First-principles data

Q: What does HISS give for the (110) surface of Sc2RuZn2 (I4/mmm) (6.8 Å film)?
A: The calculated band gap is 0.0 eV.

Q: What does r²SCAN+rVV10 give for the neutral Ta vacancy in Ta₂WGe₃Si₃ (C2) (27-atom cell)?
A: The electronic DOS in a window of about ±0.4 eV centered on the Fermi energy is 0.278 states/eV per atom.